Simulation summary

At the B2GP-PLYP-D3(BJ)//ωB97X-D3(BJ) level, the gas-phase electron-impact dissociative ionization e + SnCl₄(PH₃) → SnCl₄⁺ + PH₃ + 2e (remark: not checked against measurements) shows a thermochemical threshold E_th(0 K) of 11.40 eV.